First-principles data

* zinc-blende carborundum, boron–boron defect pair (B_C–B_Si), 3C polytype, charge +1, spin 1/2, about Cs symmetry, nucleus: Si with 3 C at 1.85 to 1.88 Å and 1 B at 1.99 Å, 1.99 Å from the atom with the most spin, mean of 2 alike: DD-PBE0 on HSE06 geometries (remark: probably depends on the cell's size; the isotropic part lacks core polarization) isotropic ²⁹Si hyperfine coupling a 7.70 MHz, axial ²⁹Si hyperfine coupling b (A∥ = a + 2b) -11.2 MHz